Simulation summary

Task: estimate the HISS result for a •N≡Ga3 dangling bond with an added H, near the interface of HfO2 on GaN(0001) (in the GaN, 1.3 Å away from interface 2 with HfO2, nitrogen face (000-1)) (remark: one site in one model; shallow levels aren't counted; a lower structure may be missing).
Answer: stable charge from the valence band maximum to the conduction band minimum of GaN 0.00 e